We ran r²SCAN on Sr$_{4}$SbAsBr$_{2}$ (I$\bar{4}$m2, No. 119) and found that its bulk modulus B is 28 GPa.
When the (11-20) surface of Zr2N2Te (P63/mmc) (7.3 Å film) is calculated with PBEsol, the γ$_{surf}$ is 1.18 J/m2.
We ran HSE06 on the (110) surface plane of Fe$_{4}$PtNi (Pmmm, No. 47) (6.2 Å thick layer) and found that its calculated band gap E$_{g}$ is 0.00 eV.
When a neutral K monovacancy (VK) in RbK2Cu3As2 (#166) (32-atom cell) is calculated with HSE06, the calculated largest E$_{g}$ near the Fermi energy is 1.602 eV and the calculated HOMO-LUMO gap is 0.000 eV.